Relaxed structures from a DFT study of Cu on Ga's site at the Ga core of the 30° Shockley partial in GaSb (F-43m)

They can include metastable forms and reference structures, such as a clean host or a free molecule. Learned potentials proposed many of the starting structures, and made any amorphous part.

The defect in the dipole's cell (CuGa287Sb288, charge -1, net moment 1 μB), relaxed in r2SCAN:
576
Lattice="23.1983 -21.2788 1.0439 21.9976 21.2788 -0.9209 0 0 17.3492" pbc="T T T"
Sb 13.517 10.198 -0.4
Ga 16.042 11.079 -0.259
Ga 31.076 11.062 -0.31
Sb 18.605 6.644 -0.205
Sb 26.131 6.62 -0.167
Ga 21.118 7.516 -0.168
Ga 28.627 7.5 -0.221
Sb 21.086 10.17 -0.183
Sb 28.593 10.152 -0.227
Ga 23.593 11.048 -0.174
Sb 16.059 13.743 -0.242
Ga 18.584 14.61 -0.15
Ga 26.092 14.588 -0.164
Ga 18.673 3.99 -0.131
Ga 26.205 3.967 -0.107
Sb 23.593 13.704 -0.135
Sb 26.121 17.244 -0.084
Sb 18.65 17.267 -0.056
Ga 23.83 0.429 0.048
Ga 21.171 18.148 -0.027
Sb 14.02 -0.479 0.148
Ga 16.462 0.454 0.056
Ga 14.037 -3.143 0.305
Ga 29.064 -3.104 0.254
Sb 34.321 -3.81 0.397
Ga 11.61 -6.829 0.503
Ga 34.199 -6.48 0.502
Sb 11.629 -4.214 0.51
Sb 9.079 -7.584 0.642
Ga 6.608 -3.13 0.774
Cu 36.754 -3.044 0.904
Sb 6.65 -0.451 0.936
Ga 4.213 0.482 1.049
Sb 44.593 -0.462 1.188
Ga 42.111 0.432 1.254
Sb 4.567 3.124 1.308
Ga 7.122 3.996 1.374
Sb 36.941 -0.537 1.509
Sb 7.183 6.658 1.475
Ga 37.316 4.045 1.637
Sb 37.354 6.686 1.668
Ga 9.719 7.519 1.685
Ga 12.26 11.143 1.734
Sb 12.361 3.051 1.828
Sb 34.838 3.196 1.833
Ga 32.363 7.557 1.802
Sb 32.342 10.197 1.829
Ga 14.867 3.986 1.944
Sb 14.811 6.646 1.854
Sb 29.888 6.629 1.937
Ga 17.33 7.529 1.947
Sb 17.31 10.189 1.921
Sb 10.369 -0.672 2.005
Ga 29.953 3.972 2.005
Sb 22.376 6.625 2.009
Ga 24.878 7.503 2.003
Sb 24.844 10.157 1.991
Ga 27.342 11.036 1.95
Ga 19.828 11.062 1.983
Sb 19.839 13.719 2.019
Sb 27.333 13.687 1.984
Ga 22.349 14.598 2.045
Sb 32.537 -0.443 2.139
Sb 19.943 3.094 2.062
Sb 27.466 3.082 2.064
Ga 22.447 3.971 2.073
Sb 22.402 17.255 2.135
Ga 24.907 18.151 2.113
Sb 25.133 -0.457 2.207
Ga 20.097 0.444 2.239
Ga 27.629 0.427 2.163
Sb 17.609 -0.447 2.286
Ga 12.736 0.443 2.261
Sb 20.263 -18.176 2.393
Ga 22.762 -17.27 2.355
Sb 22.832 -14.613 2.435
Ga 25.342 -13.725 2.442
Ga 22.829 -6.642 2.437
Sb 22.767 -3.988 2.367
Ga 17.753 -3.102 2.394
Ga 25.271 -3.11 2.369
Ga 17.846 -13.713 2.502
Sb 17.852 -11.062 2.525
Sb 25.368 -11.067 2.471
Ga 20.349 -10.179 2.475
Ga 27.883 -10.184 2.513
Sb 20.327 -7.525 2.456
Sb 27.878 -7.526 2.486
Ga 15.314 -6.663 2.538
Sb 15.273 -4.007 2.482
Sb 30.355 -3.974 2.464
Ga 32.883 -3.078 2.46
Ga 30.395 -6.632 2.557
Ga 10.338 -3.262 2.616
Sb 32.948 -11.079 2.673
Ga 12.85 -10.226 2.665
Sb 12.835 -7.582 2.696
Sb 35.482 -7.454 2.699
Ga 34.849 0.672 2.665
Ga 7.826 -6.715 2.828
Ga 38.006 -6.548 2.937
Sb 7.843 -4.071 2.888
Sb 38.046 -3.865 2.959
Ga 8.112 0.457 2.994
Ga 40.596 -3.125 3.178
Sb 3.05 -0.458 3.222
Ga 0.575 0.454 3.29
Sb 40.887 -0.466 3.419
Ga 38.415 0.41 3.514
Sb 8.433 3.074 3.528
Sb 38.543 3.095 3.755
Ga 10.999 3.895 3.919
Sb 10.997 6.587 3.886
Ga 36.112 7.553 3.855
Sb 13.516 10.203 3.931
Ga 33.632 4.155 3.99
Sb 33.592 6.767 3.983
Ga 13.516 7.522 3.993
Ga 31.095 11.051 4.023
Sb 18.599 6.636 4.131
Ga 28.638 7.513 4.111
Sb 28.6 10.165 4.108
Ga 16.035 11.096 4.067
Sb 16.05 13.77 4.083
Sb 16.151 3.095 4.156
Sb 31.211 3.083 4.159
Ga 18.667 3.979 4.209
Ga 26.209 3.965 4.227
Sb 26.143 6.621 4.168
Ga 21.112 7.512 4.169
Sb 21.088 10.168 4.152
Ga 23.596 11.05 4.163
Sb 23.605 13.708 4.199
Ga 18.581 14.609 4.19
Ga 26.109 14.594 4.171
Sb 26.159 17.255 4.249
Ga 31.283 0.399 4.307
Sb 23.715 3.085 4.252
Sb 18.647 17.265 4.297
Ga 21.162 18.154 4.321
Sb 21.394 -0.45 4.392
Sb 28.809 -0.459 4.389
Ga 16.293 0.45 4.424
Ga 23.882 0.434 4.369
Sb 23.999 -18.161 4.517
Ga 26.519 -17.259 4.529
Ga 21.509 -3.103 4.526
Sb 13.792 -0.474 4.543
Ga 19.024 -17.272 4.581
Sb 26.596 -14.602 4.614
Ga 21.584 -13.724 4.612
Sb 21.599 -11.066 4.641
Ga 24.105 -10.183 4.636
Sb 24.088 -7.527 4.616
Ga 26.6 -6.65 4.639
Ga 19.075 -6.645 4.626
Sb 19.017 -3.992 4.56
Sb 26.542 -3.996 4.562
Ga 14.009 -3.124 4.645
Ga 29.053 -3.105 4.595
Sb 19.086 -14.614 4.651
Ga 29.12 -13.718 4.677
Sb 29.16 -11.054 4.696
Ga 16.604 -10.185 4.705
Sb 16.582 -7.534 4.692
Sb 34.263 -3.859 4.733
Sb 14.119 -11.091 4.8
Ga 31.686 -10.164 4.814
Sb 31.706 -7.489 4.753
Ga 11.548 -6.654 4.85
Ga 34.23 -6.54 4.841
Sb 11.524 -3.982 4.862
Sb 9.073 -7.578 4.979
Ga 6.669 -3.142 5.105
Ga 36.857 -3.076 5.201
Sb 6.918 -0.475 5.212
Ga 34.9 0.695 5.179
Ga 4.416 0.454 5.339
Sb 44.514 -0.457 5.561
Ga 42.035 0.451 5.642
Sb 4.595 3.113 5.634
Sb 37.187 -0.457 5.714
Ga 7.137 3.986 5.693
Sb 7.193 6.65 5.8
Ga 37.344 4.06 5.936
Sb 37.364 6.697 6.004
Ga 9.724 7.511 6.016
Sb 34.875 3.194 6.086
Ga 12.259 11.116 6.077
Sb 12.321 3.032 6.185
Sb 14.798 6.63 6.194
Ga 32.357 7.567 6.186
Sb 17.304 10.185 6.246
Sb 32.34 10.205 6.188
Ga 14.847 3.962 6.287
Ga 29.943 3.978 6.305
Sb 22.379 6.624 6.343
Sb 29.882 6.634 6.277
Ga 17.319 7.521 6.279
Ga 24.881 7.501 6.334
Sb 24.844 10.154 6.326
Ga 27.342 11.03 6.289
Ga 19.826 11.052 6.316
Sb 19.844 13.71 6.35
Sb 27.328 13.681 6.328
Sb 32.745 -0.381 6.415
Sb 19.949 3.093 6.395
Sb 27.458 3.084 6.405
Ga 22.451 3.971 6.409
Ga 22.356 14.596 6.375
Ga 24.921 18.157 6.438
Ga 20.124 0.444 6.533
Ga 27.578 0.429 6.548
Sb 22.416 17.253 6.463
Sb 17.643 -0.452 6.555
Sb 25.097 -0.459 6.574
Sb 20.25 -18.163 6.738
Ga 22.756 -17.264 6.699
Sb 22.765 -3.989 6.71
Ga 17.755 -3.106 6.717
Ga 25.268 -3.111 6.71
Sb 22.829 -14.608 6.775
Ga 17.856 -13.707 6.834
Ga 25.338 -13.715 6.782
Sb 25.371 -11.057 6.808
Ga 20.351 -10.176 6.816
Sb 20.325 -7.523 6.8
Sb 27.89 -7.514 6.822
Ga 22.827 -6.643 6.779
Sb 15.275 -4.012 6.801
Sb 30.383 -3.955 6.796
Ga 32.907 -3.021 6.826
Ga 12.568 0.426 6.762
Sb 17.854 -11.057 6.865
Ga 27.889 -10.174 6.854
Ga 15.319 -6.666 6.863
Ga 30.412 -6.619 6.894
Sb 32.946 -11.088 7.011
Ga 12.849 -10.228 6.968
Sb 12.839 -7.587 6.961
Sb 35.474 -7.485 7.06
Ga 10.308 -3.259 7.141
Ga 7.821 -6.726 7.172
Ga 38.006 -6.635 7.311
Sb 7.82 -4.086 7.261
Sb 38.048 -3.973 7.429
Ga 40.591 -3.115 7.519
Sb 3.109 -0.451 7.484
Ga 7.938 0.481 7.501
Ga 0.632 0.455 7.571
Sb 10.291 -0.666 7.753
Sb 40.768 -0.45 7.806
Sb 8.393 3.094 7.886
Ga 38.277 0.479 7.963
Sb 38.511 3.14 8.103
Sb 10.985 6.589 8.229
Ga 36.109 7.56 8.193
Ga 10.976 3.903 8.269
Ga 33.644 4.001 8.306
Sb 33.625 6.66 8.312
Ga 13.51 7.513 8.334
Sb 13.516 10.189 8.274
Sb 28.593 10.152 8.448
Ga 16.045 11.061 8.411
Ga 31.077 11.061 8.365
Sb 16.071 13.723 8.434
Sb 16.169 3.093 8.491
Sb 31.177 3.114 8.486
Ga 18.673 3.988 8.54
Sb 18.605 6.642 8.463
Sb 26.131 6.621 8.508
Ga 21.118 7.513 8.504
Ga 28.627 7.5 8.453
Sb 21.088 10.168 8.488
Ga 23.595 11.046 8.499
Sb 23.596 13.702 8.537
Ga 18.594 14.597 8.522
Ga 26.095 14.587 8.509
Ga 31.41 0.468 8.559
Sb 23.709 3.083 8.593
Ga 26.204 3.968 8.567
Sb 26.124 17.244 8.591
Sb 18.659 17.255 8.622
Sb 21.338 -0.45 8.743
Sb 28.913 -0.449 8.688
Ga 23.829 0.43 8.722
Ga 16.462 0.454 8.729
Ga 21.181 18.151 8.651
Sb 24.011 -18.161 8.847
Sb 14.019 -0.479 8.823
Ga 19.017 -17.27 8.929
Ga 26.531 -17.262 8.855
Sb 26.601 -14.605 8.943
Sb 19 -3.988 8.899
Sb 26.557 -3.986 8.895
Ga 21.493 -3.102 8.864
Ga 29.072 -3.1 8.93
Sb 19.079 -14.612 8.993
Ga 21.58 -13.724 8.953
Ga 29.127 -13.731 9.008
Sb 21.602 -11.066 8.979
Sb 29.159 -11.064 9.032
Ga 16.592 -10.188 9.044
Ga 24.108 -10.18 8.975
Sb 16.565 -7.535 9.033
Sb 24.097 -7.523 8.952
Ga 19.059 -6.643 8.966
Ga 26.609 -6.643 8.975
Ga 14.037 -3.143 8.979
Sb 14.096 -11.069 9.14
Sb 31.695 -7.497 9.098
Sb 34.227 -3.873 9.1
Ga 31.684 -10.173 9.153
Ga 11.611 -6.83 9.179
Ga 34.218 -6.558 9.197
Sb 11.629 -4.215 9.185
Sb 9.08 -7.585 9.317
Ga 6.611 -3.131 9.449
Ga 36.777 -3.043 9.603
Sb 6.651 -0.452 9.611
Ga 4.213 0.481 9.726
Sb 44.596 -0.46 9.863
Ga 42.117 0.44 9.934
Sb 4.566 3.122 9.984
Ga 7.121 3.992 10.05
Sb 36.942 -0.401 10.108
Sb 7.179 6.654 10.151
Ga 37.316 4.043 10.315
Sb 37.354 6.684 10.344
Ga 9.716 7.508 10.361
Ga 12.258 11.107 10.418
Sb 12.36 3.049 10.503
Sb 34.832 3.205 10.51
Sb 14.811 6.642 10.529
Ga 32.362 7.557 10.48
Sb 32.342 10.198 10.506
Ga 14.866 3.983 10.618
Sb 29.888 6.629 10.613
Ga 17.332 7.52 10.618
Sb 17.314 10.175 10.592
Ga 27.342 11.036 10.625
Sb 10.369 -0.673 10.68
Sb 19.942 3.095 10.736
Sb 27.464 3.084 10.739
Ga 22.445 3.972 10.748
Ga 29.951 3.972 10.682
Sb 22.374 6.625 10.684
Ga 24.877 7.503 10.677
Sb 24.843 10.157 10.665
Ga 19.83 11.054 10.654
Sb 19.845 13.71 10.693
Sb 27.333 13.687 10.659
Ga 22.354 14.595 10.716
Sb 32.522 -0.444 10.811
Ga 27.623 0.43 10.841
Sb 22.405 17.252 10.812
Ga 24.909 18.15 10.787
Sb 25.13 -0.457 10.881
Ga 12.736 0.441 10.935
Ga 20.096 0.445 10.913
Ga 22.763 -17.27 11.032
Sb 22.766 -3.988 11.039
Ga 25.269 -3.109 11.041
Sb 17.609 -0.447 10.96
Sb 20.261 -18.172 11.07
Sb 22.832 -14.613 11.11
Ga 25.342 -13.725 11.117
Sb 25.368 -11.067 11.146
Ga 20.349 -10.179 11.15
Sb 20.326 -7.525 11.13
Ga 22.828 -6.642 11.111
Sb 30.354 -3.978 11.145
Ga 17.753 -3.101 11.069
Ga 17.847 -13.715 11.178
Sb 17.851 -11.063 11.2
Ga 27.883 -10.185 11.189
Sb 27.877 -7.526 11.161
Ga 15.313 -6.663 11.213
Ga 30.395 -6.638 11.243
Sb 15.272 -4.007 11.158
Ga 32.873 -3.063 11.21
Ga 12.85 -10.227 11.343
Ga 10.338 -3.263 11.291
Sb 32.942 -11.092 11.352
Sb 12.835 -7.583 11.373
Sb 35.477 -7.495 11.405
Ga 34.814 0.691 11.359
Ga 7.827 -6.715 11.503
Ga 38.015 -6.653 11.639
Sb 7.844 -4.072 11.563
Ga 8.112 0.455 11.67
Sb 38.059 -3.996 11.753
Ga 40.609 -3.14 11.849
Sb 3.048 -0.459 11.898
Ga 0.571 0.45 11.971
Sb 40.889 -0.484 12.089
Ga 38.418 0.37 12.22
Sb 8.432 3.071 12.204
Sb 38.536 3.068 12.428
Ga 36.113 7.544 12.535
Ga 10.998 3.891 12.595
Sb 10.995 6.581 12.563
Sb 13.516 10.188 12.617
Ga 33.627 4.155 12.669
Sb 33.59 6.765 12.661
Ga 13.515 7.511 12.671
Ga 16.043 11.061 12.747
Ga 31.094 11.051 12.699
Sb 16.151 3.095 12.832
Sb 31.208 3.081 12.835
Sb 18.598 6.635 12.808
Sb 26.142 6.622 12.843
Ga 21.111 7.512 12.844
Ga 28.636 7.513 12.787
Sb 21.087 10.168 12.828
Sb 28.598 10.165 12.784
Ga 23.595 11.049 12.837
Sb 16.065 13.718 12.774
Ga 26.108 14.594 12.846
Sb 23.714 3.086 12.927
Ga 18.667 3.979 12.885
Ga 26.207 3.966 12.903
Sb 23.605 13.707 12.874
Ga 18.585 14.596 12.863
Sb 26.159 17.254 12.924
Ga 23.881 0.434 13.045
Ga 31.279 0.397 12.992
Sb 18.637 17.25 12.979
Ga 21.152 18.145 12.994
Sb 28.804 -0.461 13.063
Sb 21.393 -0.449 13.067
Ga 16.293 0.45 13.1
Sb 23.995 -18.164 13.195
Ga 26.516 -17.262 13.205
Sb 19.016 -3.992 13.234
Sb 26.535 -3.998 13.232
Ga 21.508 -3.103 13.199
Sb 13.792 -0.473 13.218
Ga 19.016 -17.285 13.261
Sb 19.081 -14.624 13.327
Sb 26.593 -14.605 13.29
Ga 21.579 -13.73 13.287
Sb 21.596 -11.071 13.315
Ga 24.101 -10.186 13.311
Sb 24.084 -7.53 13.289
Ga 26.595 -6.653 13.314
Ga 19.074 -6.646 13.301
Ga 14.01 -3.124 13.321
Ga 29.043 -3.108 13.274
Ga 29.117 -13.722 13.353
Sb 29.155 -11.059 13.373
Ga 16.603 -10.187 13.38
Sb 16.582 -7.536 13.367
Sb 31.699 -7.497 13.436
Sb 14.12 -11.097 13.478
Ga 31.681 -10.171 13.493
Ga 11.547 -6.654 13.525
Ga 34.224 -6.558 13.541
Sb 11.524 -3.982 13.538
Sb 34.244 -3.875 13.453
Sb 9.073 -7.578 13.655
Ga 6.669 -3.143 13.779
Sb 6.917 -0.476 13.887
Ga 34.899 0.665 13.875
Ga 36.834 -3.129 13.967
Ga 4.415 0.453 14.015
Sb 44.502 -0.464 14.238
Ga 42.016 0.431 14.334
Sb 4.594 3.111 14.309
Sb 37.182 -0.497 14.407
Ga 7.136 3.985 14.368
Sb 7.191 6.649 14.476
Ga 37.343 4.028 14.619
Sb 37.365 6.674 14.682
Ga 9.722 7.51 14.691
Sb 34.87 3.176 14.76
Ga 12.254 11.122 14.754
Sb 12.322 3.031 14.86
Sb 14.798 6.628 14.873
Ga 32.355 7.567 14.863
Sb 17.307 10.178 14.934
Sb 32.34 10.205 14.863
Ga 14.847 3.961 14.964
Ga 29.942 3.977 14.982
Sb 22.378 6.626 15.019
Sb 29.881 6.634 14.951
Ga 17.321 7.517 14.961
Ga 24.88 7.502 15.01
Sb 24.842 10.155 15.002
Ga 27.34 11.031 14.965
Ga 19.825 11.054 14.993
Sb 19.842 13.71 15.031
Sb 27.327 13.682 15.004
Sb 32.736 -0.413 15.088
Sb 19.948 3.094 15.072
Sb 27.458 3.082 15.08
Ga 22.45 3.972 15.085
Ga 22.352 14.595 15.05
Sb 22.412 17.252 15.137
Ga 24.917 18.156 15.111
Sb 17.643 -0.452 15.231
Sb 25.098 -0.46 15.249
Ga 20.124 0.444 15.209
Ga 27.58 0.427 15.227
Sb 20.24 -18.179 15.417
Ga 22.746 -17.272 15.376
Sb 22.763 -3.991 15.384
Ga 17.756 -3.106 15.392
Ga 25.265 -3.112 15.384
Ga 12.568 0.426 15.437
Sb 22.822 -14.615 15.45
Ga 17.852 -13.717 15.51
Ga 25.332 -13.72 15.457
Sb 17.852 -11.065 15.54
Sb 25.365 -11.063 15.483
Ga 20.349 -10.181 15.491
Ga 27.882 -10.179 15.529
Sb 20.323 -7.526 15.474
Sb 27.881 -7.52 15.496
Ga 15.32 -6.666 15.538
Ga 22.825 -6.645 15.453
Sb 15.276 -4.012 15.476
Sb 30.363 -3.96 15.465
Ga 12.849 -10.229 15.642
Sb 12.839 -7.588 15.636
Ga 30.399 -6.622 15.574
Ga 32.889 -3.057 15.569
Sb 32.944 -11.091 15.688
Sb 35.478 -7.483 15.751
Ga 7.82 -6.726 15.847
Ga 10.307 -3.258 15.816
Sb 7.819 -4.086 15.936
Ga 38.016 -6.613 15.961
Sb 37.978 -3.986 16.22
Ga 40.524 -3.161 16.188
Sb 3.106 -0.452 16.158
Ga 0.626 0.451 16.245
Ga 7.938 0.482 16.175
Sb 10.291 -0.665 16.427
Sb 40.749 -0.485 16.49
Sb 8.394 3.095 16.56
Ga 38.248 0.411 16.704
Sb 38.501 3.098 16.791
Ga 10.977 3.906 16.944
Sb 10.986 6.592 16.904
Ga 36.11 7.555 16.864
Ga 33.647 3.995 16.983
Sb 33.627 6.655 16.985
Ga 13.51 7.52 17.01
Ga 31.423 0.465 17.239
Sb 16.17 3.093 17.167
Sb 31.178 3.11 17.159
Sb 23.71 3.082 17.267
Sb 21.339 -0.451 17.418
Sb 28.921 -0.451 17.362
Sb 24.009 -18.165 17.52
Ga 26.528 -17.263 17.528
Ga 21.495 -3.103 17.539
Ga 19.001 -17.287 17.607
Sb 26.599 -14.607 17.617
Ga 21.573 -13.731 17.628
Ga 24.104 -10.184 17.65
Sb 24.093 -7.527 17.627
Ga 19.06 -6.644 17.641
Ga 26.605 -6.645 17.65
Sb 19.001 -3.989 17.574
Sb 26.55 -3.987 17.57
Sb 19.072 -14.624 17.669
Ga 29.125 -13.73 17.682
Sb 21.598 -11.072 17.654
Sb 29.158 -11.064 17.706
Ga 16.592 -10.19 17.717
Sb 16.565 -7.536 17.708
Sb 14.096 -11.072 17.812
Ga 31.68 -10.165 17.826
Sb 31.698 -7.491 17.767
